compound	symmetry	system	functional	remark	result
Sr5Si2N6	C2/c	-	HSE06 hybrid DFT	-	net magnetic moment 0.00 μB/atom
Bi₃SbS₆	P2₁/m	-	HSE06 hybrid DFT	-	calculated least direct gap 1.88 eV; calculated band gap with spin-orbit coupling 1.43 eV
RuPS	P2₁/c	-	r²SCAN+rVV10	-	net magnetic moment 0.00 μB/atom
OsAl	Pm-3m	(221) surface	r²SCAN+rVV10	-	work function 4.99 eV
ZnCN₂	I4̄m2	-	r²SCAN+rVV10	-	density 3.42 g/cm³; cohesive energy 4.91 eV/atom
Fe₅Si₂B	I4/mcm	-	DFT (PBEsol)	-	volume 10.0 Å³/atom
Gd2Ru2In	Immm	(001) surface	RPBE	-	adsorption energy of H by RPBE -0.404 eV
Ag2InGaO4	P-3m1	-	r2SCAN meta-GGA	-	bulk modulus 139 GPa
cubic Pb₂MgWO₆	-	-	a search for surface states (r²SCAN)	may differ on a face or cut of like energy; the crystal distorts in a learned potential	calculated reach of empty surface states into the gap 0.00 eV; calculated reach of filled surface states into the gap 0.00 eV; calculated part of the gap that surface states fill 0.00 eV
TaNi₆Ga	P4/mmm	-	r2SCAN meta-GGA	-	bulk modulus 222 GPa
orthorhombic ZnSiN₂	Pna2₁	-	r2SCAN meta-GGA	-	shear modulus 127 GPa; Young's modulus 318 GPa
KCuZrS₃	Cmcm	-	r2SCAN meta-GGA	-	shear modulus 28 GPa; Young's modulus 68 GPa